First-principles data

- clean bixbyite In₂O₃(111), reaction In(HCOO)2* + HCOOH(g) → In(HCOO)3* + H* (on O) at a top In atom (originally bonded to 5 O), lateral cell area of 1.78 nm²: HSE06-D3(BJ)//r2SCAN+rVV10 (remark: not checked against measurements; a state may be metastable; the last uptake includes an O atom's return to its site) reaction energy of ligand uptake -0.97 eV
- bare amorphous Al2O3, reaction AlCl3* + PMe3(g) → AlCl3(PMe3)* at a top Al atom (originally bonded to 3 O), 1.11 nm² cell: rev-vdW-DF2//r2SCAN+rVV10 (remark: not checked against measurements; a state may be metastable; one patch of a glass that a learned potential made) reaction energy of ligand uptake -0.90 eV
- β-ZrF₄(100) surface, reaction Zr(hfac)* + F* + Hhfac(g) → Zr(hfac)2* + HF(g) at a top Zr atom (originally bonded to 6 F), lateral cell area of 1.54 nm²: ωB97M-V//r2SCAN+rVV10 (remark: not checked against measurements; crowded by its periodic images) reaction energy of ligand uptake 0.10 eV
- α-AlF3(11-20), reaction Al(acac)* + F* + Hacac(g) → Al(acac)2* + HF(g) at a top Al atom (originally bonded to 5 F), 1.39 nm² cell: rev-vdW-DF2//r2SCAN+rVV10 (remark: not checked against measurements; a state may be metastable) reaction energy of ligand uptake -0.20 eV
- amorphous HfO₂ with 6.7 F/nm², reaction HfBr2* + F* + HBr(g) → HfBr3* + HF(g) at a top Hf atom (originally bonded to 5 F and 1 O), lateral cell area of 1.19 nm²: RPBE//r2SCAN+rVV10 (remark: not checked against measurements; a state may be metastable; one patch of a glass that a learned potential made; the surface is metastable, as it has a lower form) reaction energy of ligand uptake 0.41 eV
- YF₃ (010), reaction Y* + F* + Hhfac(g) → Y(hfac)* + HF(g) at a top Y atom (originally bonded to 8 F), lateral cell area of 1.66 nm²: ωB97M-V//r2SCAN+rVV10 (remark: not checked against measurements) reaction energy of ligand uptake -0.35 eV
- bare (-111) surface of monoclinic HfO₂, reaction Hf(CH3COO)2* + CH3COOH(g) → Hf(CH3COO)3* + H* (on O) at a top Hf atom (originally bonded to 6 O), lateral cell area of 1.31 nm²: rev-vdW-DF2//r2SCAN+rVV10 (remark: not checked against measurements; a state may be metastable) reaction energy of ligand uptake -1.69 eV
- bare wurtzite ZnO(10-10), reaction ZnCl2* + pyridine(g) → ZnCl2(py)* (py = pyridine) at a top Zn atom (originally bonded to 3 O), 1.34 nm² cell: rev-vdW-DF2//r2SCAN+rVV10 (remark: not checked against measurements; a state may be metastable) reaction energy of ligand uptake -1.20 eV